Simulation summary

compound	symmetry	system	method	remark	Be 1s XPS chemical shift vs. Be on the Ga site (q = -1) [eV]
wurtzite GaN	P63mc	Be on Ga's site next to O on N's site, charge 0, atom: Be with 3 N at 1.73 Å, part of the defect	PBEsol ΔSCF on r2SCAN geometries	such values missed their lab check, which had only other elements	0.85